Crystal  Space group  Case  Theory  Remark  Result
platinum sulfide PtS  P4_2/mmc  Ge atom occupying a S lattice site (Ge_{S}), 1 out of 16  PBEsol  doubtful: the moment doesn't fit the electron count, so bands are partly filled on this k-mesh  net spin moment of the cell 0.849 μB; largest spin moment on one atom 0.076 μB
Mg3BN3  P4/mmm  neutral vacancy on the Mg sublattice (V_{Mg}) (4-fold site), supercell of 56 atoms  r2SCAN  -  net spin moment of the cell 2 μB; largest spin moment on one atom 0.313 μB
scandium chromium aluminum sulfide ScCr2AlS6  R3  neutral vacancy on the Cr sublattice (V_{Cr}) (site 2 of 2), supercell of 30 atoms  TM  -  net spin moment of the cell 12 μB; largest spin moment on one atom 2.875 μB
O1-NiO2  -  P atom occupying an O lattice site (P_{O}), 1 out of 18  r²SCAN+rVV10  -  net spin moment of the cell 1 μB; largest spin moment on one atom 0.387 μB
scandium gold oxide ScAu3O6  P-1  Pt atom occupying an Au lattice site (Pt_{Au}) (site 1 of 3), 1 out of 9  PBEsol+SOC  doubtful: the moment doesn't fit the electron count, so bands are partly filled on this k-mesh  net spin moment of the cell 0.788 μB; largest spin moment on one atom 0.331 μB; largest orbital moment on one atom, in size 0.193 μB
neodymium palladium sulfide NdPd3S4  Pm-3n  neutral vacancy on the Nd sublattice (V_{Nd}), supercell of 32 atoms  HSE06  -  net spin moment of the cell 8.971 μB; largest spin moment on one atom 2.995 μB
strontium magnesium chromium nitride SrMg2CrN4  Pmn2_1  S atom occupying a N lattice site (S_{N}) (site 1 of 3), 1 out of 16  PBEsol+SOC  -  net spin moment of the cell 0.997 μB; largest spin moment on one atom 0.750 μB; largest orbital moment on one atom, in size 0.004 μB
lead oxide PbO  I4/m  Cu atom occupying a Pb lattice site (Cu_{Pb}), 1 out of 12  r2SCAN  -  net spin moment of the cell 1 μB; largest spin moment on one atom 0.610 μB
Ruddlesden-Popper Ba2ZrO4  I4/mmm  Si atom occupying an O lattice site (Si_{O}) (next to 1 Zr), 1 out of 20  PBEsol  -  net spin moment of the cell 2 μB; largest spin moment on one atom 0.873 μB
yttrium scandium arsenide Y5Sc3As8  R-3m  neutral vacancy on the As sublattice (V_{As}) (next to 3 Sc and 3 Y), supercell of 32 atoms  HSE06  doubtful  net spin moment of the cell 0.000 μB; largest spin moment on one atom 0.000 μB
sodium strontium oxide Na2SrO2  P-3m1  neutral vacancy on the Na sublattice (V_{Na}), supercell of 45 atoms  optB88-vdW  -  net spin moment of the cell 0.935 μB; largest spin moment on one atom 0.086 μB
magnesium nickel oxide Mg3NiO4  Cmmm  neutral vacancy on the Mg sublattice (V_{Mg}) (site 1 of 2), supercell of 32 atoms  r2SCAN  -  net spin moment of the cell 6 μB; largest spin moment on one atom 1.489 μB
Y2CI2  P-3m1  neutral vacancy on the Y sublattice (V_{Y}), supercell of 45 atoms  r²SCAN+D3(BJ)  -  net spin moment of the cell 3 μB
RbKCa2Sb2  P4mm  neutral Rb vacancy, 24-atom cell  LAK  -  net spin moment of the cell 1 μB; largest spin moment on one atom 0.213 μB
barium lanthanum iron oxide Ba2LaFeO6  Fm-3m  Rb atom occupying a Ba lattice site (Rb_{Ba}), 1 out of 8  r²SCAN+rVV10  not the ground state  net spin moment of the cell 13 μB; largest spin moment on one atom 2.513 μB
Cd5ZnS3Se3  P3m1  neutral Cd vacancy (site 2 of 5), 36-atom cell  LDA  doubtful  net spin moment of the cell 0.157 μB; largest spin moment on one atom 0.026 μB